| formula | system | functional | remark | result |
|---|---|---|---|---|
| amorphous oxide of In and Zn in the atomic ratio 1:2 | In atom (bonded to 5 O and 1 H; to 6 O without the defect; 2.28 Å from the defect) at interstitial H (charge -1; as H on metal; nearest metals Zn at 1.8 Å, In at 1.9 Å, In at 2.3 Å, Zn at 2.8 Å and Zn at 3.2 Å) | r2SCAN | such values missed their lab check, which had only other elements; a learned potential made the glass; usually not the lowest form at this charge; includes a lasting rearrangement of the glass | ¹¹⁵In quadrupolar coupling constant C_Q 311 MHz; electric field gradient asymmetry parameter 0.81 |
| amorphous oxide of In and Zn in the atomic ratio 5:1 | In atom (bonded to 6 O; 3.64 Å from the defect) at two interstitial H from a split H2 (charge 0; as one H on metal and a hydroxyl; the metals nearest to either H are In at 1.8 Å, Zn at 2.3 Å, Zn at 2.4 Å, In at 2.8 Å and In at 2.8 Å) | HSE06 on r2SCAN geometries | such values missed their lab check, which had only other elements; a learned potential made the glass | ¹¹⁵In quadrupolar coupling constant C_Q 122 MHz |